Formula & System & Functional & Remark & Result \\
\hline
low-density non-crystalline InGaZnO$_{4}$ (mass density 5.24 g/cm³) & In atom (bonded to 5 O at 2.05 to 2.33 Å), pristine structure from quench run 1 & r²SCAN & such values missed their lab check, which had only other elements; a learned potential made the glass & ¹¹⁵In C_Q 277 MHz; η$_{Q}$ 0.86 \\
amorphous In-Ga-Zn oxide (In:Ga:Zn = 10:1:1) & In atom (bonded to 5 O at 2.10 to 2.26 Å), defect-free, quenched sample 3 & LAK on r2SCAN geometries & such values missed their lab check, which had only other elements; a learned potential made the glass & ¹¹⁵In C_Q -97 MHz \\
amorphous oxide with a metal composition of In:Ga:Zn = 3:1:2 & In atom (with a share of the trapped electrons; neighbours O at 2.15, 2.21, 2.21 and 2.25 Å; nearest metal In at 3.01 Å; 1.31 Å from the defect) at an O vacancy (charge 0; the missing O was bonded to 3 In; nearest metals In at 1.3 Å, In at 1.9 Å, In at 2.6 Å, In at 3.6 Å and Zn at 3.8 Å) & LAK on r2SCAN geometries & such values missed their lab check, which had only other elements; a learned potential made the glass & ¹¹⁵In C_Q 120 MHz; η$_{Q}$ 0.74 \\
amorphous oxide with a metal composition of In:Ga:Zn = 2:1:1 & In atom (bonded to 5 O; 3.45 Å from the defect) at interstitial H (charge -1; as H on metal; nearest metals In at 1.8 Å, Ga at 2.4 Å, In at 2.6 Å, In at 3.2 Å and Zn at 3.4 Å) & HSE06 on r2SCAN geometries & such values missed their lab check, which had only other elements; a learned potential made the glass; usually not the lowest form at this charge; includes a lasting rearrangement of the glass & ¹¹⁵In C_Q -148 MHz \\
amorphous oxide with a metal composition of In:Ga:Zn = 3:1:1 & In atom (neighbours O at 2.18, 2.19, 2.21, 2.23 and 2.34 Å; H at 1.86 Å; nearest metal Zn at 3.02 Å; 1.86 Å from the defect) at interstitial H (charge -1; as H on metal; nearest metals In at 1.9 Å, In at 2.1 Å, In at 2.9 Å, In at 3.2 Å and In at 3.7 Å) & LAK on r2SCAN geometries & such values missed their lab check, which had only other elements; a learned potential made the glass; usually not the lowest form at this charge; includes a lasting rearrangement of the glass; the sign means little, as η is near 1 & ¹¹⁵In C_Q -184 MHz; η$_{Q}$ 0.93 \\
amorphous oxide with a metal composition of In:Ga:Zn = 5:1:3 & In atom (with a share of the trapped electrons; neighbours O at 2.08, 2.22, 2.28 and 2.59 Å; nearest metal In at 2.84 Å; 2.0 Å from the defect) at an O vacancy (charge 0; the missing O was bonded to 3 In and 1 Ga; nearest metals In at 2.0 Å, In at 2.1 Å, In at 2.3 Å, Ga at 2.6 Å and In at 3.5 Å) & r²SCAN & such values missed their lab check, which had only other elements; a learned potential made the glass; it may ionize in a larger cell & ¹¹⁵In C_Q -373 MHz; η$_{Q}$ 0.60 \\
amorphous In-Ga oxide (In:Ga = 3:1) & In atom (bonded to 6 O; 2.88 Å from the defect) at interstitial H (charge -1; as a hydroxyl; nearest metals In at 2.4 Å, In at 2.5 Å, In at 2.6 Å, Ga at 2.9 Å and In at 2.9 Å) & r²SCAN & such values missed their lab check, which had only other elements; a learned potential made the glass; it may ionize in a larger cell; metals trap two of the electrons, and in HSE06 such forms are almost never as stable as charge +1 & ¹¹⁵In C_Q 121 MHz; η$_{Q}$ 0.80 \\
amorphous In-Ga oxide (In:Ga = 2:1) & In atom (bonded to 5 O; 2.11 Å from the defect) at an O vacancy (charge +2; the missing O was bonded to 3 In and 1 Ga; nearest metals In at 2.1 Å, Ga at 2.1 Å, In at 2.4 Å, In at 2.7 Å and Ga at 3.1 Å) & r²SCAN & such values missed their lab check, which had only other elements; a learned potential made the glass & ¹¹⁵In C_Q 342 MHz; η$_{Q}$ 0.41 \\
In$_{2}$O$_{3}$ in the amorphous state & In atom (bonded to 6 O; 2.87 Å from the defect) at an O vacancy holding two H (charge 0; as two H on metals; the missing O was bonded to 4 In; nearest metals In at 2.0 Å, In at 2.2 Å, In at 2.3 Å, In at 2.6 Å and In at 3.7 Å) & r²SCAN & such values missed their lab check, which had only other elements; a learned potential made the glass & ¹¹⁵In C_Q 155 MHz; η$_{Q}$ 0.70 \\
amorphous oxide with a metal composition of In:Ga:Zn = 2:1:2 & In atom (bonded to 5 O; 2.62 Å from the defect) at an O vacancy holding two H (charge +2; as one H on metal and a hydroxyl; the missing O was bonded to 1 In, 1 Ga and 2 Zn; nearest metals Zn at 1.8 Å, Zn at 2.0 Å, Ga at 2.2 Å, In at 2.9 Å and Zn at 3.3 Å) & LAK on r2SCAN geometries & such values missed their lab check, which had only other elements; a learned potential made the glass; the sign means little, as η is near 1 & ¹¹⁵In C_Q -184 MHz \\
amorphous InZnO_x (In/Zn = 1/3) & In atom (bonded to 6 O; to 5 O without the defect; 2.47 Å from the defect) at interstitial H (charge -1; as a hydroxyl; nearest metals Zn at 2.4 Å, In at 2.5 Å, Zn at 2.6 Å, In at 2.6 Å and Zn at 2.8 Å) & HSE06 on r2SCAN geometries & such values missed their lab check, which had only other elements; a learned potential made the glass; metals trap two of the electrons, and in HSE06 such forms are almost never as stable as charge +1; includes a lasting rearrangement of the glass & ¹¹⁵In C_Q 140 MHz \\